Calculated properties

With transition-state theory on optB88-vdW//r2SCAN+rVV10, we obtain for the reaction O-H* + ZrCp(NMe2)3 → O-Zr(C5H5)(NMe2)2* + HNMe2 (ZrCp(NMe2)3 = (cyclopentadienyl)tris(dimethylamido)zirconium) at a full inhibitor layer of (dimethylamino)trimethylsilane (bound by SiMe3(NMe2) + H* → SiC3H9* + C2H7N; 2.5 per nm²), less one molecule per cell, on amorphous HfO2 with 6.7 OH/nm² (1.19 nm² surface unit cell, gas-phase pressure of 10 Pa) (remark: not checked against measurements; a higher saddle may lie on the way; an unconfirmed saddle; one patch of a glass that a learned potential made; with estimated vibrations) an Arrhenius activation energy of the surface reaction starting from the adsorbed state at 250 °C of 0.76 eV, a log10 of the rate constant from the adsorbed state in s⁻¹ at 250 °C of 1.8, a log10 of the back-reaction rate constant in s⁻¹ at 250 °C of 6.6 and a log10 of the fraction of impinging molecules that react at 250 °C of -4.4.
With HSE06-D3(BJ)//r2SCAN+rVV10, we obtain for the reaction O-H* + Hf(NMe2)4 → O-Hf(NMe2)3* + HNMe2 (Hf(NMe2)4 = tetrakis(dimethylamido)hafnium) at a full inhibitor layer of octylphosphonic acid (bound by OctPO3H2 + OH* → PC8H18O3* + H2O; 4.1 per nm²), less one molecule per cell, on amorphous SiO2 with 4.1 OH/nm² (supercell area of 1.45 nm²) (remark: not checked against measurements; one patch of a glass that a learned potential made; the reference layer relaxed to a lower form; the slab has a lower form) a reaction energy to the adsorbed products, relative to the separated reactants of -0.53 eV.